Calculated properties

r²SCAN (VASP) run on AlSb [F-43m], Te on Sb's site at the intrinsic stacking fault on (111), charge +1, relative to its site in the bulk on the polar fault's lower-energy side (remark: not checked against measurements; uncertain by about 0.005 eV from the potential step across the fault) finished: relative defect energy ΔE at a hexagonal (h) site 0.5 Å from the fault mid-plane towards the anion-polar face = -0.011 eV, site energy at 3.1 Å from the fault center toward the cation face (hexagonal stacking) = -0.008 eV, segregation energy E_seg (negative if favorable) in locally cubic stacking, 4.0 Å from the fault center on the anion-face side = 0.000 eV, segregation energy E_seg (negative if favorable) in locally cubic stacking, 11.2 Å from the fault center on the anion-face side = 0.006 eV
HSE06 on r²SCAN geometries (VASP) run on InP [F-43m], O on P's site at the intrinsic stacking fault on (111), charge +1, relative to its site in the bulk on the polar fault's lower-energy side (remark: not checked against measurements; uncertain by about 0.005 eV from the potential step across the fault) finished: relative defect energy ΔE at a hexagonal (h) site 0.4 Å from the fault mid-plane towards the anion-polar face = -0.001 eV, site energy at 3.0 Å from the fault center toward the cation face (hexagonal stacking) = -0.023 eV
PBEsol on rescaled r²SCAN geometries (VASP) run on gallium phosphide (GaP) [F-43m], Ge_P at the (111) CTB, a rotation twin, charge -1, relative to its site in the bulk on the polar fault's lower-energy side (remark: not checked against measurements; uncertain by about 0.005 eV from the potential step across the fault) finished: site energy at 1.2 Å from the fault center toward the cation face (hexagonal stacking) = 0.003 eV, segregation energy E_seg (negative if favorable) in locally cubic stacking, 2.0 Å from the fault center on the anion-face side = 0.006 eV, segregation energy in a cubic-stacked layer 4.3 Å from the fault centre towards the cation face = -0.001 eV
r²SCAN (VASP) run on SiC [P63mc], S on C's site at the stacking fault (4,1) on (0001), 4H polytype, Zhdanov numbers counted towards the Si face, charge 0, relative to its hexagonal site in the bulk (remark: not checked against measurements; the charge may not stay on the guest; a lower structure may be missing) finished: segregation energy E_seg (negative if favorable) in locally cubic stacking, 0.3 Å from the fault center on the anion-face side = -0.609 eV, segregation energy in a cubic-stacked layer 2.2 Å from the fault centre towards the cation face = -0.263 eV, segregation energy E_seg (negative if favorable) in locally cubic stacking, 2.8 Å from the fault center on the anion-face side = -0.615 eV, site energy at 4.7 Å from the fault center toward the cation face (hexagonal stacking) = -0.094 eV, segregation energy in a cubic-stacked layer 9.8 Å from the fault centre towards the cation face = 0.069 eV
r²SCAN (VASP) run on germanium (Ge) [Fd-3m], Pb_Ge at the (111) extrinsic stacking fault, charge 0, relative to its site in the bulk (remark: not checked against measurements) finished: E_seg (cubic stacking, 1.2 Å from the fault midplane) = -0.003 eV, site energy at 2.0 Å from the fault center (hexagonal stacking) = -0.048 eV, site energy at 4.5 Å from the fault center (hexagonal stacking) = -0.048 eV, E_seg (cubic stacking, 5.3 Å from the fault midplane) = -0.011 eV, E_seg (cubic stacking, 8.6 Å from the fault midplane) = 0.002 eV
PBEsol on rescaled r²SCAN geometries (VASP) run on silicon (Si) [Fd-3m], interstitial iron at an extrinsic stacking fault (ESF) on the (111) plane, charge 0, relative to its lowest site in the bulk (remark: not checked against measurements) finished: site energy at 0.4 Å from the fault center with 4 Si neighbors = 0.057 eV, site energy at 3.1 Å from the fault center with 2 Si neighbors = -0.224 eV
HSE06 on r²SCAN geometries (VASP) run on aluminum phosphide (AlP) [F-43m], C_P at the (111) intrinsic stacking fault, charge -1, relative to its site in the bulk on the polar fault's lower-energy side (remark: not checked against measurements; uncertain by about 0.005 eV from the potential step across the fault) finished: relative defect energy ΔE at a hexagonal (h) site 0.4 Å from the fault mid-plane towards the anion-polar face = 0.029 eV, site energy at 2.8 Å from the fault center toward the cation face (hexagonal stacking) = 0.047 eV, segregation energy E_seg (negative if favorable) in locally cubic stacking, 3.6 Å from the fault center on the anion-face side = 0.011 eV
HSE06 on r²SCAN geometries (VASP) run on gallium arsenide (GaAs) [F-43m], Sb_Ga at the (111) intrinsic stacking fault, charge 0, relative to its site in the bulk (remark: not checked against measurements) finished: site energy at 0.4 Å from the fault center toward the cation face (hexagonal stacking) = -0.250 eV, relative defect energy ΔE at a hexagonal (h) site 2.9 Å from the fault mid-plane towards the anion-polar face = -0.053 eV
r²SCAN (VASP) run on boron phosphide (BP) [F-43m], Mg_B at the (111) CTB, a rotation twin, charge -1, relative to its site in the bulk on the polar fault's lower-energy side (remark: not checked against measurements; uncertain by about 0.005 eV from the potential step across the fault) finished: relative defect energy ΔE at a hexagonal (h) site 1.0 Å from the fault mid-plane towards the anion-polar face = -0.092 eV, segregation energy in a cubic-stacked layer 1.6 Å from the fault centre towards the cation face = -0.202 eV, segregation energy E_seg (negative if favorable) in locally cubic stacking, 3.6 Å from the fault center on the anion-face side = 0.121 eV, segregation energy in a cubic-stacked layer 4.3 Å from the fault centre towards the cation face = 0.023 eV, segregation energy in a cubic-stacked layer 6.9 Å from the fault centre towards the cation face = 0.002 eV
PBEsol on rescaled r²SCAN geometries (VASP) run on gallium antimonide (GaSb) [F-43m], thallium on a gallium site at an antiphase domain boundary lying on (110), charge 0, relative to its site in the bulk (remark: not checked against measurements) finished: segregation energy at a site with 1 gallium and 3 antimony neighbours, 1.0 Å from the fault centre = -0.065 eV, site energy at 3.3 Å from the fault center with 4 Sb neighbors = -0.010 eV
r²SCAN (VASP) run on aluminum (Al) [Fm-3m], Hf_Al at the (111) CTB, relative to its site in the bulk (remark: not checked against measurements; the reference site may not be converged) finished: site energy at 0.0 Å from the fault center (hexagonal stacking) = -0.039 eV, E_seg (cubic stacking, 2.3 Å from the fault midplane) = -0.019 eV, E_seg (cubic stacking, 4.6 Å from the fault midplane) = 0.078 eV, E_seg (cubic stacking, 6.9 Å from the fault midplane) = 0.068 eV